- wurtzite MgTe (space group P63mc), at 1 GPa: HSE06@PBE calculated smallest direct gap 3.421 eV [experiment: MgTe (β, wurtzite, P63mc) at ambient pressure: band gap = 3.49 eV (direct)]
- HfO8SiZr2 (space group C222, orthorhombic): DFT (PBE) me* 0.87 m_e